| Compound | Space group | Case | Functional | Calculated E_g (direct) [eV] |
|---|---|---|---|---|
| InKS | P21/m, #11 | under biaxial strain of +1% in the (001) plane | DFT (PBEsol) | 1.071 |
| SrN6 | Fddd, #70 | under 7.5 GPa | MN12-SX | 5.063 |
| ordered InP0.2As0.8 | Imm2, #44 | - | HSE06 hybrid DFT | 0.549 |
| CsKOsO4 | I-4 | - | DFT-LDA | 1.413 |
| CuSi2P3 | Imm2, #44 | under biaxial strain of -1% in the (100) plane | HSE06 hybrid DFT | 0.232 |
| Ge5SSe3Te | R3m, #160 | under 3 GPa | HSE06 hybrid DFT | 0.570 |
| Zn5CdS6 | Pmm2, #25 | - | DFT (PBEsol) | 1.772 |
| CuBa2O2F | R-3m, #166 | under biaxial strain of +2% in the (0001) plane | HSE06 hybrid DFT | 3.731 |